DFT results

C-type lutetium disilicate | r2SCAN shifted to the HSE06 gap | n(0): 1.73 | electronic dielectric constant: 3.00 | refractive index at a wavelength of 589 nm: 1.75 | zero-frequency electronic birefringence Δn(0): 0.047 | optical anisotropy Δn (589 nm): 0.050 | V-number: 68; vs lab value: Lu2Si2O7 (C2/m): refractive index 1.74 (Ce-doped)
Am₄Pa₂O₁₁ in C2, monoclinic | r2SCAN shifted to the HSE06 gap | n(0): 2.39 | electronic dielectric constant: 5.73 | refractive index at a wavelength of 589 nm: 2.92 | zero-frequency electronic birefringence Δn(0): 0.046 | optical anisotropy Δn (589 nm): 0.439 | absorption threshold for vertical transitions at α = 1 μm⁻¹: 2.17 eV
4H-aluminium nitride | r2SCAN shifted to the HSE06 gap | n(0): 2.00 | electronic dielectric constant: 4.01 | refractive index at a wavelength of 589 nm: 2.04 | zero-frequency electronic birefringence Δn(0): 0.020 | optical anisotropy Δn (589 nm): 0.022 | V-number: 43; vs lab value: AlN (wurtzite, P63mc): refractive index 2.15 (300 K, infrared); AlN (zinc blende, F-43m): electronic permittivity 4.2
Fr2VI5 in Fmm2 | r2SCAN+U+rVV10 shifted to the HSE06 gap | n(0): 1.94 | electronic dielectric constant: 3.78 | refractive index at a wavelength of 589 nm: 2.11 | zero-frequency electronic birefringence Δn(0): 0.072 | optical anisotropy Δn (589 nm): 0.107 | absorption threshold for vertical transitions at α = 1 μm⁻¹: 2.29 eV